Computed values

wurtzite AlN in P63mc, Mg on Al's site next to Y on Al's site, charge -1, atom: N with 2 Al at 1.81 Å, 1 Mg at 2.03 Å and 1 Y at 2.12 Å, 2.0 Å from the defect by r2SCAN -> N Bader charge q (ground state) -2.22 e, shift in the QTAIM atomic charge of N from its value in the defect-free crystal 0.18 e